Simulation summary

When CoZrGe2 (P4/nmm) is calculated with SevenNet-0 (machine-learned potential), the single-crystal elastic constant C44 is 43.11 GPa, the Voigt-Reuss-Hill Poisson ratio ν_VRH is 0.319, the longitudinal sound speed in the polycrystalline material is 4.505 km s⁻¹, the polycrystalline transverse sound velocity is 2.324 km s⁻¹ and the θ_D from the mean sound velocity is 307.3 K.
When Lu2GeBr2 (P-3m1) is calculated with PET-OMAD-S+D3(BJ) (machine-learned potential), the single-crystal elastic constant C44 is 12.53 GPa and the Voigt-Reuss-Hill Poisson ratio ν_VRH is 0.308.
When MgMn5Se6 (P-62m) is calculated with PET-OMat-S (machine-learned potential), the single-crystal elastic constant C44 is 19.57 GPa, the Voigt-Reuss-Hill Poisson ratio ν_VRH is 0.379, the longitudinal sound speed in the polycrystalline material is 3.976 km s⁻¹, the polycrystalline transverse sound velocity is 1.758 km s⁻¹ and the θ_D from the mean sound velocity is 203.6 K.
We ran PET-OMat-S+D3(BJ) (machine-learned potential) on Mg2HgZnS4 (I-42m) and found that its single-crystal elastic constant C44 is 28.19 GPa, its Voigt-Reuss-Hill Poisson ratio ν_VRH is 0.356, its longitudinal sound speed in the polycrystalline material is 4.631 km s⁻¹, its polycrystalline transverse sound velocity is 2.191 km s⁻¹ and its θ_D from the mean sound velocity is 260.6 K.